DFT results

r²SCAN predicts that Ce2Fe12P7 in P-6, no. 174 has a maximum ρλ over the transport axes of 264 ×10⁻¹⁶ Ω m² and a spin polarization of the current of 1 %.
r²SCAN predicts that Sc6Ru5Zn in Immm has an imaginary dielectric function ε_2 (interband only) at 3 eV of 13 and an imaginary dielectric function ε_2 (interband only) at 5 eV of 12.
r²SCAN predicts that Fe3Te4 in R-3, no. 148 has an elastic constant C11 of 55.3 GPa, an elastic constant C12 of 26.8 GPa, an elastic constant C13 of 28.4 GPa, an elastic constant C33 of 40.9 GPa, an elastic constant C44 of 12.7 GPa and an elastic constant C14 of 10.7 GPa.
r²SCAN gives CaRuIrSi2 in I-4m2 a real part of the relative permittivity at 633 nm of 3.6 and an ε_2 at 633 nm of 18.